Calculated properties

Crystal; Symmetry; Case; Theory; Remark; Result
CaPd3S4; Pm-3n; -; HSE06; -; calculated ε(lowest unoccupied) − ε(highest occupied) 0.048 eV
Ag2RhBr6; P-31m; sheet, 1 layer; HSE06+D3(BJ); -; WF 6.98 eV
Co2Ga4Zr3; C2/m; -; BEEF-vdW; -; density of electronic states g(E) within roughly 0.2 eV on either side of the Fermi level 0.667 states/eV per atom
S3Ti; P2_1/m; -; r²SCAN; doubtful: it includes the strain energy of another functional's geometry; formation enthalpy -1.14 eV per atom